DFT results

compound; symmetry; system; functional; result
La2MgTe4; I212121; no spin; r2SCAN+rVV10; formation energy from the elements -1.57 eV/atom
PtTi3O8; Pmmm; -; hybrid DFT (HSE06); mean atomic volume 10.4 Å^3/atom
orthorhombic Co₂Ni; #63; -; DFT (r2SCAN); "mass density 9.22 g/cm^3; energy relative to the most stable decomposition products -1 meV/atom; cohesive energy Ec 4.72 eV/atom; Fermi-level density of states 0.49 per eV per atom"
double perovskite Cs₂CuSbCl₆; -; -; HSEsol; net magnetic moment μ 0.00 μB/atom